Calculated properties

At the HSE06 level, TiNbNi$_{2}$Zn$_{2}$ in P$\bar{3}$m1 shows a density of states within about 0.2 eV of the Fermi level of 0.342 states/eV per atom.
At the HSE06 level, Cd$_{3}$Zn$_{3}$S$_{4}$Se$_{2}$ in P$\bar{4}$m2 shows a calculated widest gap near the Fermi level of 2.221 eV and a calculated gap between filled and empty levels of 2.221 eV.
According to GGA-PBEsol, the (100) surface plane of Ti$_{3}$GaC in P4/mbm (5.8 Å thin film) has a surface energy of 2.5 J/m².
At the GGA-PBEsol level, the (010) surface plane of Ta$_{3}$Al in Cmcm (14.2 Å thin film) shows a calculated band gap of 0.0 eV. In experiments on bulk Ta3Al (phase not stated), the band gap is 0 eV (metallic, no gap).